r²SCAN gives the (001) surface of SrCuO2 (Cmcm) (ending in SrCuO2 over SrCuO2, from the bulk band edges) an ionization potential of 4.0 eV. HSE predicts that a (100) slab of BeSe (P42/mnm) (Be-terminated, with Se beneath, from the bulk band edges) has an ionization potential of 6.5 eV. r²SCAN+rVV10 gives a (100) slab of Mg3ZnTe4 (P-43m) (terminated by a half-occupied layer of Mg, with 2 Te beneath, from the bulk band edges) an ionization potential of 7.0 eV. HSE gives a (100) slab of LiSbF4 (P213) (F-terminated, with F, Sb and Li beneath, from the bulk band edges) an ionization potential of 8.1 eV.